DFT results

compound	space group	system	method	result	expt.
HfScGa4	Pmmm	(1,1) superlattice	GGA-PBEsol	atomic volume 16.8 Å^3/atom	-
RbCs2Cu3P2	R-3m	-	PET-OMat-S+D3(BJ) (machine-learned potential)	elastic stiffness constant C11 33.66 GPa; elastic stiffness constant C12 13.14 GPa; elastic stiffness constant C13 20.56 GPa; elastic stiffness constant C33 53.32 GPa; elastic stiffness constant C44 5.15 GPa; highest Γ-point phonon frequency of the simulation cell 360.2 cm-1	-
Zn2SeS	P3m1	(2,2) superlattice	SevenNet-0 (machine-learned potential)	atomic volume 21.9 Å^3/atom	-
Ta8MnFeP2	P4/m	2 + 2 superlattice	PBEsol+DMFT	computed bandgap 0.00 eV	-
FeSi2	P4/mmm	-	HSE06	DOS near EF (about ±0.4 eV) 0.224 states/eV per atom	-
Cs2SnGeI6	R3m	(2,2) superlattice	LAK	harmonic mean of the directional hole effective masses 0.026 m0	-
MgAsP	I2_12_12_1	(1,1) superlattice	r²SCAN	harmonic mean of the directional hole effective masses 0.341 m0; polycrystalline shear modulus in the Voigt-Reuss-Hill approximation 23.00 GPa; modulus of elasticity (Hill average) 59.02 GPa; Hill-averaged Poisson ratio 0.283; aggregate compressional wave velocity VP 4.895 km/s; vt (polycrystal) 2.693 km/s	-
germanium	P4_32_12	-	HSE06	lattice parameter a 5.932 Å; lattice constant c 7.071 Å; D_calc 5.816 g/cc; average distance from each atom to its closest neighbor 2.483 Å; avg. distance from Ge to its 4 NNs 2.492 Å	a = 5.93, c = 6.98 Å (γ-Ge, tetragonal, decompressed from β-Ge), density 5880 kg/m³ (γ, tP12, metastable, decompressed from high pressure)
Mn2Ga2Se5	-	nanosheet, untwisted bilayer, Se over a subsurface Se site of the other layer	LDA	computed bandgap 0.00 eV	-
Ti6HfAl	P-6m2	(1,1) superlattice	PET-OMAD-S (machine-learned potential)	bulk modulus 106 GPa	-
CaPbCu4O6	Pmm2	(1,1) superlattice	HSE06	computed bandgap 0.00 eV	-
HfZrRh2Pd2Ag2	Pmmm	(1,1) superlattice	r²SCAN	computed bandgap 0.00 eV	-